{"formula": "BiSr₃Ba₃Sb₂Cl₃", "sg": "Cm", "xc": "rMS-RPBEl", "remark": "doubtful: it includes the strain energy of another functional's geometry", "formation energy referenced to the R3m phases of BaSrSbCl and BaSrBiCl [meV atom⁻¹]": -0.228}